Computed values

PbHg(SCN)₄ (I222, No. 23)
functional: r²SCAN
high-frequency relative permittivity: 4.10
frequency of the lowest-lying optic mode at the zone centre: 34 cm⁻¹
highest zone-centre phonon wavenumber with the longitudinal-optical (LO) correction: 2174 cm⁻¹

Na₂HfF₆ (P321, No. 150)
functional: r²SCAN
high-frequency relative permittivity: 1.94
frequency of the lowest-lying optic mode at the zone centre: 47 cm⁻¹
highest zone-centre phonon wavenumber with the longitudinal-optical (LO) correction: 596 cm⁻¹

RbOsReO₈ (I4̄, No. 82)
functional: r²SCAN
high-frequency relative permittivity: 2.35
frequency of the lowest-lying optic mode at the zone centre: 31 cm⁻¹
highest zone-centre phonon wavenumber with the longitudinal-optical (LO) correction: 1023 cm⁻¹

K2NiF4-type Ba₂SnO₄
functional: r²SCAN
high-frequency relative permittivity: 3.99
frequency of the lowest-lying optic mode at the zone centre: 91 cm⁻¹
highest zone-centre phonon wavenumber with the longitudinal-optical (LO) correction: 664 cm⁻¹
mean infrared-active phonon frequency: 161 cm⁻¹

HgSn₂Br₆ (C2/m, No. 12)
functional: r²SCAN
high-frequency relative permittivity: 5.76

Sr₃W₂O₉ (C2/c, No. 15)
functional: r²SCAN
high-frequency relative permittivity: 4.35
frequency of the lowest-lying optic mode at the zone centre: -38 cm⁻¹
highest zone-centre phonon wavenumber with the longitudinal-optical (LO) correction: 897 cm⁻¹

Rb2NaAu3Sb2 (R-3m)
functional: r²SCAN
high-frequency relative permittivity: 9.56

LuOI (P4/nmm, No. 129)
functional: r²SCAN
high-frequency relative permittivity: 4.61

LiBi₂InTe₄ (R3̄m, No. 166)
functional: r²SCAN
high-frequency relative permittivity: 26.80

Li₂TiWO₆ (R3, No. 146)
functional: HSE
high-frequency relative permittivity: 4.00
frequency of the lowest-lying optic mode at the zone centre: 181 cm⁻¹
highest zone-centre phonon wavenumber with the longitudinal-optical (LO) correction: 883 cm⁻¹

Sb2O3 (Fd-3m)
functional: r²SCAN
high-frequency relative permittivity: 4.41

BeP₂O₆ (P4₃2₁2, No. 96)
functional: r²SCAN
high-frequency relative permittivity: 2.45

BaHgO₂ (P6̄m2, No. 187)
functional: HSE
high-frequency relative permittivity: 3.36
frequency of the lowest-lying optic mode at the zone centre: 80 cm⁻¹
highest zone-centre phonon wavenumber with the longitudinal-optical (LO) correction: 723 cm⁻¹

tetragonal GeS₂ (I4̄2d, No. 122)
functional: r²SCAN
high-frequency relative permittivity: 5.52

CuPtPS₂ (Cmc2₁, No. 36)
functional: r²SCAN
high-frequency relative permittivity: 17.61
frequency of the lowest-lying optical mode: 87 cm⁻¹
highest zone-centre phonon wavenumber with the longitudinal-optical (LO) correction: 489 cm⁻¹
highest principal index of refraction: 4.28
mean Born dynamical charge on Pt: -1.54 e

InGaN₂ (Pna2₁, No. 33)
functional: r²SCAN
high-frequency relative permittivity: 6.65
frequency of the lowest-lying optic mode at the zone centre: 102 cm⁻¹
highest zone-centre phonon wavenumber with the longitudinal-optical (LO) correction: 681 cm⁻¹
mean infrared-active phonon frequency: 462 cm⁻¹

K₃LiAu₂P₂ (C2/m, No. 12)
functional: r²SCAN
high-frequency relative permittivity: 6.62

Be(N₃)Cl (C2/m, No. 12)
functional: r²SCAN
high-frequency relative permittivity: 2.81

KCuZrS3 (Cmcm)
functional: r²SCAN
high-frequency relative permittivity: 7.25

Sn₆TaOF₁₅ (Cc, No. 9)
functional: r²SCAN
high-frequency relative permittivity: 3.23

ZrTiO₄ (Pc, No. 7)
functional: r²SCAN
high-frequency relative permittivity: 5.66
frequency of the lowest-lying optic mode at the zone centre: 77 cm⁻¹
highest zone-centre phonon wavenumber with the longitudinal-optical (LO) correction: 877 cm⁻¹
mean infrared-active phonon frequency: 137 cm⁻¹

PbLuCuSe₂S (Cmcm, No. 63)
functional: r²SCAN
high-frequency relative permittivity: 10.26
frequency of the lowest-lying optic mode at the zone centre: 5 cm⁻¹
highest zone-centre phonon wavenumber with the longitudinal-optical (LO) correction: 289 cm⁻¹

LiAuSe (Cmcm)
functional: HSE
high-frequency relative permittivity: 5.54
frequency of the lowest-lying optic mode at the zone centre: 22 cm⁻¹
highest zone-centre phonon wavenumber with the longitudinal-optical (LO) correction: 412 cm⁻¹

Nb₉O₂₁(PO₄) (C2, No. 5)
functional: r²SCAN
high-frequency relative permittivity: 4.94
frequency of the lowest-lying optical mode: 70 cm⁻¹
highest zone-centre phonon wavenumber with the longitudinal-optical (LO) correction: 1111 cm⁻¹
highest principal index of refraction: 2.22
largest principal component of the Born dynamical charge on niobium: 9.02 e